Calculated properties

[HSE06 ΔSCF on r²SCAN+rVV10 geometries] hydroxylated w-ZnO(0001) with a bridging OH coverage of 5.6 nm⁻², Zn atom (in CH3Zn; bonded to C, and to 2 O of the surface) of the adsorbed product of the step O-H* + ZnMe2 → O-ZnMe* + CH4, adsorption density 0.92 nm⁻² (remark: its lab check passed, but had no case like this; the slab has an unscreened polarization field; the slab's own field lowers the top's lines by roughly 0.2 eV against the substrate's; its calibration, in a metal, may not carry over; the product may have lower forms): Zn 2p3/2 core-level binding energy (CLBE, from the surface's pre-adsorption vacuum level, aligned to one measured peak) = 1024.92 eV